crystal, symmetry, theory, remark, result
cubic Pd3SmS4, Pm-3n, HSE06, 4f levels left out, theoretical band gap 0.00 eV
tetragonal CuTl2F4, I4/mmm, HSE06, -, theoretical band gap 3.57 eV
monoclinic VLiK2O4, C2/m, r²SCAN, -, electron mass (at 14° from a) 6.4 m_e; electron mass (along b) 14 m_e; electron mass (at 14° from the normal to the ab plane) 20 m_e
NbIrGe, Pnma, r²SCAN, -, colour CIELAB (L*) 79; colour CIELAB (a*) -1; colour CIELAB (b*) 3; colour CIELAB (C*) 3
C16H10Cl2N2O4, P21/c, r²SCAN+rVV10, -, electron effective mass 5.40 electron masses
trigonal NbSc2Ba3O9, P-3m1, r²SCAN, -, volume 14.2 Å³ per atom
trigonal Mo2MgBaO8, P-3m1, r²SCAN, -, bulk modulus 61 GPa
orthorhombic PdTi3C, Imma, r²SCAN, -, states at the Fermi level 0.41 per eV per atom
monoclinic UInTl2Te4, P2/m, r²SCAN+rVV10, -, "band centre from the Fermi level (filled shells, Te 5p) -2.55 eV"
trigonal Ca2TlCs3Br9, P-3m1, HSE06, -, theoretical band gap 0.67 eV
Tl5AsSe4Br2, Amm2, r²SCAN+rVV10, -, mean Bader charge (Tl) 0.59 e; mean Bader charge (As) 0.65 e; mean Bader charge (Se) -0.58 e; mean Bader charge (Br) -0.66 e
rhombohedral IrBaNa, R-3m, r²SCAN, -, mean Bader charge (Na) -0.16 e; mean Bader charge (Ba) 1.07 e; mean Bader charge (Ir) -0.92 e